Simulation summary

We ran DD-PBE0 on HSE06 geometries on silver at an interstitial site in monoclinic hafnium oxide (charge +2, spin 1/2, about Ci symmetry, nucleus: O with 3 Hf at 2.02 to 2.13 Å, 4.68 Å from the atom with the most spin, mean of 2 alike) and found that its isotropic ¹⁷O hyperfine coupling a is -1.49 MHz, its axial ¹⁷O hyperfine coupling b (A∥ = a + 2b) is -1.12 MHz, its quadrupole coupling eQVzz/h of ¹⁷O is -0.78 MHz and its net spin on the atom (in its Voronoi cell) is 0.006 electrons.
When a lanthanum substitutional on zirconium complexed with a tantalum substitutional on hafnium in HfZrO<sub>4</sub> (HZO) in #7 (polar orthorhombic phase, Hf and Zr in alternate (001) planes, charge +1, spin 1/2, about C1 symmetry, nucleus: O with 1 O at 2.07 Å, 2 Hf at 2.20 to 2.33 Å and 2 Zr at 2.22 to 2.27 Å, 2.07 Å from the atom with the most spin) is calculated with HSE06 (remark: a lower, rearranged state exists), the isotropic ¹⁷O hyperfine coupling a is -72.4 MHz, the axial ¹⁷O hyperfine coupling b (A∥ = a + 2b) is -65.6 MHz, the quadrupole coupling eQVzz/h of ¹⁷O is -6.40 MHz, the field-gradient asymmetry η is 0.20, the net spin on the atom (in its Voronoi cell) is 0.401 electrons and the net s spin on the atom (in its PAW sphere) is 0.011 electrons.
We ran HSE06 on a carbon substitutional on oxygen complexed with a tantalum substitutional on zirconium in monoclinic zirconia in #14 (charge 0, spin 1/2, on the O site with 4 Zr at a mean 2.21 Å, about C1 symmetry, nucleus: O with 3 Zr at 2.15 to 2.30 Å and 1 Ta at 2.28 Å, 2.63 Å from the atom with the most spin) (remark: this charge is never the stable one) and found that its isotropic ¹⁷O hyperfine coupling a is -15.5 MHz, its axial ¹⁷O hyperfine coupling b (A∥ = a + 2b) is -4.66 MHz, its quadrupole coupling eQVzz/h of ¹⁷O is -1.61 MHz, its field-gradient asymmetry η is 0.39, its net spin on the atom (in its Voronoi cell) is 0.030 electrons and its net s spin on the atom (in its PAW sphere) is 0.002 electrons.
We ran r²SCAN on HSE06 geometries on Fe on Ga's site next to Hf on Ga's site in β-Ga2O3 in C2/m (charge +1, spin 5/2, on the Ga site with 6 O at a mean 2.00 Å and the Ga site with 6 O at a mean 2.00 Å, about C1 symmetry, nucleus: O with 1 Ga at 1.85 Å, 1 Fe at 2.01 Å and 1 Hf at 2.01 Å, 2.01 Å from the atom with the most spin) (remark: in a test radical the isotropic part was over 25% off the all-electron value) and found that its isotropic ¹⁷O hyperfine coupling a is -13.9 MHz and its axial ¹⁷O hyperfine coupling b (A∥ = a + 2b) is -2.20 MHz.
When a chlorine substitutional on oxygen complexed with a magnesium substitutional on aluminum in α-alumina in #167 (charge +1, spin 1/2, about C1 symmetry, nucleus: O with 4 Al at 1.89 to 2.08 Å, 2.37 Å from the atom with the most spin) is calculated with PBEsol on HSE06 geometries (remark: this charge is never the stable one), the isotropic ¹⁷O hyperfine coupling a is -20.0 MHz, the axial ¹⁷O hyperfine coupling b (A∥ = a + 2b) is -40.4 MHz, the quadrupole coupling eQVzz/h of ¹⁷O is -2.31 MHz and the net spin on the atom (in its Voronoi cell) is 0.251 electrons.
We ran HSE06 on Ru on Ti's site in tetragonal SrTiO3 in I4/mcm (charge +1, spin 3/2, about C1 symmetry, nucleus: O with 1 Ru at 1.91 Å, 1 Ti at 2.06 Å and 2 Sr at 2.68 Å, 1.91 Å from the atom with the most spin) (remark: some of the distortion may be the host's own) and found that its isotropic ¹⁷O hyperfine coupling a is -3.74 MHz, its axial ¹⁷O hyperfine coupling b (A∥ = a + 2b) is 4.92 MHz, its quadrupole coupling eQVzz/h of ¹⁷O is -4.40 MHz, its field-gradient asymmetry η is 0.03, its net spin on the atom (in its Voronoi cell) is 0.162 electrons and its net s spin on the atom (in its PAW sphere) is 0.002 electrons.
We ran DD-PBE0 on HSE06 geometries on an arsenic substitutional on oxygen in bixbyite indium oxide in #206 (charge +2, spin 1/2, about C1 symmetry, nucleus: O with 4 In at 2.14 to 2.24 Å, 3.56 Å from the atom with the most spin) (remark: this charge is never the stable one) and found that its isotropic ¹⁷O hyperfine coupling a is -12.0 MHz, its axial ¹⁷O hyperfine coupling b (A∥ = a + 2b) is -5.58 MHz, its quadrupole coupling eQVzz/h of ¹⁷O is 1.62 MHz and its net spin on the atom (in its Voronoi cell) is 0.037 electrons.
When Na on Mg's site next to a vacancy of Mg in MgO in Fm-3m (charge +1, spin 2, about C2v symmetry, nucleus: O with 4 Mg at 2.02 to 2.21 Å and 1 Na at 2.25 Å, with the most spin, mean of 2 alike) is calculated with HSE06, the isotropic ¹⁷O hyperfine coupling a is -10.3 MHz, the axial ¹⁷O hyperfine coupling b (A∥ = a + 2b) is -29.5 MHz, the quadrupole coupling eQVzz/h of ¹⁷O is -15.4 MHz, the field-gradient asymmetry η is 0.07, the net spin on the atom (in its Voronoi cell) is 0.812 electrons and the net s spin on the atom (in its PAW sphere) is 0.011 electrons.
When a boron substitutional on silicon complexed with antisite silicon on the hafnium sublattice in HfSiO<sub>4</sub> (hafnium silicate) in #141 (charge -2, spin 1/2, about Cs symmetry, nucleus: O with 2 Si at 1.63 to 1.80 Å and 1 Hf at 2.38 Å, 1.8 Å from the atom with the most spin) is calculated with r²SCAN on HSE06 geometries (remark: in a test radical the isotropic part was over 25% off the all-electron value), the isotropic ¹⁷O hyperfine coupling a is -110 MHz and the axial ¹⁷O hyperfine coupling b (A∥ = a + 2b) is -6.88 MHz.
When an aluminum substitutional on lanthanum complexed with an oxygen self-interstitial in hexagonal lanthanum oxide (charge +1, spin 1/2, about C1 symmetry, nucleus: O with 1 Al at 1.83 Å and 3 La at 2.49 to 2.58 Å, 2.4 Å from the atom with the most spin) is calculated with DD-PBE0 on HSE06 geometries, the isotropic ¹⁷O hyperfine coupling a is -22.8 MHz, the axial ¹⁷O hyperfine coupling b (A∥ = a + 2b) is -18.7 MHz, the quadrupole coupling eQVzz/h of ¹⁷O is -1.49 MHz and the net spin on the atom (in its Voronoi cell) is 0.110 electrons.
We ran PBEsol on HSE06 geometries on a nickel substitutional on titanium in rutile titanium dioxide in #136 (charge +2, spin 1, about Cs symmetry, nucleus: O with 1 Ni at 1.85 Å and 2 Ti at 1.95 to 1.98 Å, 2.79 Å from the atom with the most spin, mean of 2 alike) (remark: a lower, rearranged state exists; the ground state is unsure; not a gapped ground state in this method) and found that its isotropic ¹⁷O hyperfine coupling a is 0.76 MHz, its axial ¹⁷O hyperfine coupling b (A∥ = a + 2b) is 2.95 MHz, its quadrupole coupling eQVzz/h of ¹⁷O is -5.90 MHz and its net spin on the atom (in its Voronoi cell) is 0.028 electrons.
We ran HSE06 on Ni on Si's site in Si2N2O in Cmc21 (charge -2, spin 1, about C1 symmetry, nucleus: O with 1 Si at 1.57 Å and 1 Ni at 1.88 Å, 1.88 Å from the atom with the most spin) and found that its isotropic ¹⁷O hyperfine coupling a is -15.2 MHz, its axial ¹⁷O hyperfine coupling b (A∥ = a + 2b) is -2.39 MHz, its quadrupole coupling eQVzz/h of ¹⁷O is -2.56 MHz, its field-gradient asymmetry η is 0.48, its net spin on the atom (in its Voronoi cell) is 0.047 electrons and its net s spin on the atom (in its PAW sphere) is 0.003 electrons.
We ran PBEsol on HSE06 geometries on a gallium substitutional on tin complexed with a niobium substitutional on tin in rutile tin dioxide in #136 (charge +1, spin 1/2, about Cs symmetry, nucleus: O with 1 Ga at 2.17 Å and 2 Sn at 2.19 to 2.21 Å, with the most spin) and found that its isotropic ¹⁷O hyperfine coupling a is -17.4 MHz, its axial ¹⁷O hyperfine coupling b (A∥ = a + 2b) is -66.8 MHz, its quadrupole coupling eQVzz/h of ¹⁷O is -2.97 MHz and its net spin on the atom (in its Voronoi cell) is 0.469 electrons.
We ran PBEsol on HSE06 geometries on a fluorine substitutional on oxygen complexed with a fluorine substitutional on oxygen in cubic yttrium oxide (charge +1, spin 1/2, about C1 symmetry, nucleus: O with 4 Y at 2.21 to 2.30 Å, 4.66 Å from the atom with the most spin) (remark: this charge is never the stable one) and found that its isotropic ¹⁷O hyperfine coupling a is -12.8 MHz, its axial ¹⁷O hyperfine coupling b (A∥ = a + 2b) is -2.90 MHz and its net spin on the atom (in its Voronoi cell) is 0.061 electrons.
We ran HSE06 on a technetium substitutional on silicon in low quartz (silica) (charge -1, spin 2, about C2 symmetry, nucleus: O with 1 Si at 1.57 Å and 1 Tc at 1.93 Å, 1.93 Å from the atom with the most spin, mean of 2 alike) and found that its isotropic ¹⁷O hyperfine coupling a is -7.17 MHz, its axial ¹⁷O hyperfine coupling b (A∥ = a + 2b) is 2.10 MHz, its quadrupole coupling eQVzz/h of ¹⁷O is -3.64 MHz, its field-gradient asymmetry η is 0.29, its net spin on the atom (in its Voronoi cell) is 0.154 electrons and its net s spin on the atom (in its PAW sphere) is 0.004 electrons.
When a nitrogen substitutional on oxygen complexed with lithium at an interstitial site in wurtzite zinc oxide (charge +1, spin 1/2, about Cs symmetry, nucleus: O with 1 Li at 1.92 Å and 4 Zn at 2.02 to 2.08 Å, 3.03 Å from the atom with the most spin, mean of 2 alike) is calculated with DD-PBE0 on HSE06 geometries, the isotropic ¹⁷O hyperfine coupling a is -6.24 MHz, the axial ¹⁷O hyperfine coupling b (A∥ = a + 2b) is -3.78 MHz, the quadrupole coupling eQVzz/h of ¹⁷O is 0.35 MHz and the net spin on the atom (in its Voronoi cell) is 0.020 electrons.